formula & system & theory & remark & result \\
\hline
low-density amorphous structure of InGaZnO4 at 4.75 grams per cubic centimetre & O atom (bonded to 2 Ga and 1 Zn; 3.91 Å from the defect) at an O vacancy holding one H (charge -1; as H on metal; the missing O was bonded to 1 Ga and 3 Zn; nearest metals Ga at 1.7 Å, Zn at 1.8 Å, Zn at 2.1 Å, Ga at 3.7 Å and In at 3.7 Å) & HSE06 on r2SCAN geometries & such values missed their lab check; a learned potential made the glass; it may ionize in a larger cell; metals trap two of the electrons, and in HSE06 such forms are almost never as stable as charge +1 & quadrupole coupling C_Q of ¹⁷O -4.27 MHz \\
amorphous oxide of In and Ga in the atomic ratio 3:1 & O atom (bonded to 3 In; 2.55 Å from the defect) at an O vacancy holding one H (charge -1; as H on metal; the missing O was bonded to 3 In and 1 Ga; nearest metals Ga at 1.3 Å, In at 1.7 Å, In at 2.6 Å, In at 2.6 Å and In at 3.7 Å) & r²SCAN & such values missed their lab check; a learned potential made the glass; metals trap two of the electrons, and in HSE06 such forms are almost never as stable as charge +1 & quadrupole coupling C_Q of ¹⁷O 5.87 MHz; field-gradient asymmetry η 0.16 \\
amorphous oxide of In and Zn in the atomic ratio 1:1 & O atom (bonded to 4 In and 1 Zn; to 3 In and 1 Zn without the defect; 1.66 Å from the defect) at an O vacancy (charge +2; the missing O was bonded to 2 In and 1 Zn; nearest metals In at 2.1 Å, Zn at 2.2 Å, In at 2.3 Å, Zn at 2.9 Å and In at 2.9 Å) & LAK on r2SCAN geometries & such values missed their lab check; a learned potential made the glass & quadrupole coupling C_Q of ¹⁷O -1.66 MHz \\
amorphous In-Ga oxide (In:Ga = 1:1) & O atom (bonded to 2 In and 1 Ga; 3.77 Å from the defect) at an O vacancy (charge +2; the missing O was bonded to 3 In and 1 Ga; nearest metals In at 2.2 Å, Ga at 2.3 Å, In at 2.5 Å, In at 2.6 Å and Ga at 3.8 Å) & LAK on r2SCAN geometries & such values missed their lab check; a learned potential made the glass & quadrupole coupling C_Q of ¹⁷O -2.88 MHz \\
a-In–Ga–Zn–O with cation ratio In:Ga:Zn = 1:3:2 & O atom (bonded to 3 Ga; 3.68 Å from the defect) at an O vacancy holding one H (charge -1; as H on metal; the missing O was bonded to 2 Ga and 1 Zn; nearest metals Zn at 1.2 Å, Ga at 1.8 Å, Ga at 2.2 Å, Zn at 3.1 Å and Zn at 3.6 Å) & r²SCAN & such values missed their lab check; a learned potential made the glass; metals trap two of the electrons, and in HSE06 such forms are almost never as stable as charge +1; includes a lasting rearrangement of the glass & quadrupole coupling C_Q of ¹⁷O 5.24 MHz; field-gradient asymmetry η 0.27 \\
amorphous In-Ga-Zn oxide (In:Ga:Zn = 2:2:1) & O atom (bonded to 2 In and 1 Ga; 2.74 Å from the defect) at interstitial H (charge -1; as a hydroxyl; nearest metals Zn at 2.5 Å, In at 2.6 Å, In at 2.6 Å, Zn at 2.9 Å and Ga at 3.0 Å) & r²SCAN & such values missed their lab check; a learned potential made the glass; metals trap two of the electrons, and in HSE06 such forms are almost never as stable as charge +1; includes a lasting rearrangement of the glass & quadrupole coupling C_Q of ¹⁷O 5.04 MHz; field-gradient asymmetry η 0.65 \\
amorphous oxide of Ga and Zn in the atomic ratio 5:1 & O atom (bonded to 3 Ga and 1 Zn; 3.26 Å from the defect) at interstitial H (charge -1; as H on metal; nearest metals Ga at 1.6 Å, Ga at 2.4 Å, Ga at 2.9 Å, Ga at 3.0 Å and Zn at 3.1 Å) & r²SCAN & such values missed their lab check; a learned potential made the glass; usually not the lowest form at this charge; the sign means little, as η is near 1 & quadrupole coupling C_Q of ¹⁷O -1.24 MHz; field-gradient asymmetry η 0.92 \\
a-In–Ga–Zn–O with cation ratio In:Ga:Zn = 1:1:2 & O atom (bonded to 1 Ga and 2 Zn; 3.70 Å from the defect) at an O vacancy (charge 0; the missing O was bonded to 2 Ga and 1 Zn; nearest metals Ga at 1.5 Å, Ga at 1.8 Å, Ga at 3.2 Å, Zn at 3.3 Å and Zn at 3.4 Å) & HSE06 on r2SCAN geometries & such values missed their lab check; a learned potential made the glass; includes a lasting rearrangement of the glass & quadrupole coupling C_Q of ¹⁷O 5.47 MHz \\
a-In–Ga–Zn–O with cation ratio In:Ga:Zn = 4:2:3 & O atom (bonded to 1 In, 1 Ga and 1 Zn at 1.83 to 2.11 Å), melt-quench model no. 6, without defects & LAK on r2SCAN geometries & such values missed their lab check; a learned potential made the glass; the sign means little, as η is near 1 & quadrupole coupling C_Q of ¹⁷O 4.14 MHz \\
amorphous In-Zn oxide (In:Zn = 5:1) & O atom (bonded to 4 In at 2.12 to 2.23 Å), defect-free, quenched sample 1 & r2SCAN with semicore states & such values missed their lab check; a learned potential made the glass & quadrupole coupling C_Q of ¹⁷O 1.18 MHz \\
a-In–Ga–Zn–O with cation ratio In:Ga:Zn = 4:1:1 & O atom (bonded to 3 In and 1 Zn; 3.97 Å from the defect) at interstitial H (charge -1; as a hydroxyl; nearest metals Zn at 2.3 Å, In at 2.5 Å, In at 2.6 Å, In at 2.6 Å and In at 2.8 Å) & HSE06 on r2SCAN geometries & such values missed their lab check; a learned potential made the glass; it may ionize in a larger cell; metals trap two of the electrons, and in HSE06 such forms are almost never as stable as charge +1 & quadrupole coupling C_Q of ¹⁷O 4.32 MHz \\
amorphous In-Zn oxide (In:Zn = 2:1) & O atom (bonded to 3 In and 1 Zn; 2.99 Å from the defect) at interstitial H (charge +1; as a hydroxyl; nearest metals Zn at 2.3 Å, In at 2.6 Å, In at 2.7 Å, In at 2.8 Å and In at 2.8 Å) & r²SCAN & such values missed their lab check; a learned potential made the glass & quadrupole coupling C_Q of ¹⁷O 1.62 MHz; field-gradient asymmetry η 0.78 \\
a-In–Ga–Zn–O with cation ratio In:Ga:Zn = 5:1:6 & O atom (bonded to 4 In at 2.13 to 2.55 Å), melt-quench model no. 3, without defects & r²SCAN & such values missed their lab check; a learned potential made the glass & quadrupole coupling C_Q of ¹⁷O 2.74 MHz; field-gradient asymmetry η 0.61 \\
a-In–Ga–Zn–O with cation ratio In:Ga:Zn = 3:1:1 & O atom (bonded to 1 In and 2 Zn at 1.88 to 2.07 Å), melt-quench model no. 2, without defects & HSE06 on r2SCAN geometries & such values missed their lab check; a learned potential made the glass; the sign means little, as η is near 1 & quadrupole coupling C_Q of ¹⁷O -5.39 MHz \\
amorphous oxide of In and Ga in the atomic ratio 2:1 & O atom (bonded to 2 In and 1 Ga; 2.47 Å from the defect) at an O vacancy holding one H (charge +1; as H on metal; the missing O was bonded to 1 In and 2 Ga; nearest metals Ga at 2.1 Å, Ga at 2.5 Å, In at 3.1 Å, Ga at 3.2 Å and Ga at 3.6 Å) & HSE06 on r2SCAN geometries & such values missed their lab check; a learned potential made the glass & quadrupole coupling C_Q of ¹⁷O 4.91 MHz \\